First-principles data

With PET-OMat-S+D3(BJ) (machine-learned potential), we obtain for Sr3Se2Te [P-3m1] (remark: without LO-TO splitting) an ω_max(Γ) of 178 cm⁻¹. Calculations on BaPdGe3 [I4mm] with vdW-DF-C09 yield an atomic volume of 21.7 Å³/atom. Calculations on CaSnO3 (calcium tin oxide) [C2/m] with r²SCAN+rVV10 yield a density of 5.070 g/cc, an average nearest-neighbor distance of 2.045 Å, a length of lattice vector a of 12.86 Å, a unit-cell parameter b of 3.267 Å, a unit-cell parameter c of 6.880 Å and an angle β between the conventional lattice vectors a and c of 110.4 deg. As measured, CaSnO3 (perovskite type, Pnma) has a density of 5.572 g/cm³ (X-ray cell volume). Calculations on Fe7Pt [Im-3m] with r2SCAN meta-GGA yield a calculated band gap E_g of 0.00 eV. Calculations on B2PbS6Zr [R-3] with HSE06 hybrid DFT yield a calculated band gap E_g of 1.95 eV. With DFT (PBEsol), we obtain for AgSr2Te4Y [P2/m] a G_VRH of 20.03 GPa, an E_Hill of 52.29 GPa, a ν (Hill average) of 0.305, a longitudinal sound velocity v_l (polycrystalline) of 3.518 km/s and an aggregate shear-wave velocity V_S of 1.862 km/s. Calculations on Ba2Br5 [Ibam] (-2.25% equibiaxial strain in (001)) with DFT (PBEsol) yield a lowest zone-centre optic mode frequency (negative when imaginary) of 48.28 cm⁻¹. With MACE-MPA-0 (machine-learned potential), we obtain for ordered Cd0.75Hg0.25BiAs [P3m1] a bulk modulus of 27 GPa.